First-principles data

monoclinic Hf2Si2Ti (C2/m) by r2SCAN+rVV10 (remark: doubtful: it includes the strain energy of another functional's geometry) => ΔH_f -0.74 eV per atom
tetragonal CoGa4La2Ru3 (P-4m2) by PBEsol+SOC => density of states within about 0.2 eV of the Fermi energy 0.537 states/eV per atom
MnAl (P4/mmm) by BLYP => total magnetic moment per atom 1.12 μB/atom
rock-salt mercury sulfide (Fm-3m) by HSEsol (remark: doubtful: it includes the strain energy of another functional's geometry) => total energy with respect to the P3221 structure 171.7 meV/atom
rhombohedral GeSnTe2 (R-3m) by LDA => volume per atom 28.3 Å^3/atom
monoclinic AlHO5Se (C2/c) by HSE06 => calculated band-gap energy 5.37 eV
trigonal F6In2Ti (P-3m1), +0.8% uniaxial strain parallel to [1-100] by WC => volume per atom 15.6 Å^3/atom
orthorhombic BiIn2IrO8 (Cmmm), (001) plane strained biaxially by +1.6% by r²SCAN => total magnetic moment per atom 0.17 μB/atom
trigonal Ta4W5 (P-3m1) by WC => density of states within about 0.2 eV of the Fermi energy 0.618 states/eV per atom
Sc5Co4Pd (P4/mmm), -1% biaxial strain in the (001) plane by r²SCAN => volume per atom 15.3 Å^3/atom
Ru3Ga2B2 (Cmmm) by r2SCAN+SOC => ΔH_f -0.24 eV per atom
hexagonal Bi2FeTa6 (P-62m), in the Zr6FeBi2 lattice by HSE06 => density of states within about 0.2 eV of the Fermi energy 0.772 states/eV per atom
tetragonal Co2FeRh (I-4m2) by PBEsol => volume per atom 11.5 Å^3/atom
orthorhombic IrLaSn2 (Cmcm), in the LaIrGa2 lattice by r2SCAN+rVV10+SOC => density of states within about 0.2 eV of the Fermi energy 0.382 states/eV per atom
tetragonal potassium pentafluoromanganate(III) (P4/mmm) by SOGGA11 (remark: not the ground state) => total magnetic moment per atom 0.50 μB/atom
Ti3Al7 (C2/m), -3.6% biaxial strain in the (001) plane by r²SCAN => first-shell Ti bond distance (max.) 2.902 angstrom, out-of-plane strain normal to (001) 2.246 %
Pb2TiSnO6 (Pmm2) by MACE-MPA-0+D3(BJ) (machine-learned potential) => volume per atom 13.3 Å^3/atom
SrAuSn2 (Cmcm) by PBEsol => ΔH_f -0.60 eV per atom
monoclinic As2GaIn5Sb4 (Pm) by OFR2 (remark: doubtful) => density of states within about 0.4 eV of the Fermi energy 0.482 states/eV per atom
monoclinic CSi7 (Pm), (100) plane strained biaxially by +2% by PBEsol => volume per atom 17.8 Å^3/atom
HfZr6In (Amm2) by PET-OMat-S (machine-learned potential) => volume per atom 22.9 Å^3/atom
NbMoPt6 (P4/mmm) by MACE-MPA-0 (machine-learned potential) => ΔH_f -0.32 eV per atom
monoclinic PtS4Zr (P2/m), (100) plane strained biaxially by +2% by GLLB-SC => CBM effective mass 0.46 m0
HfAg5 (P4/mmm) by WC => density of states within about 0.2 eV of the Fermi energy 0.534 states/eV per atom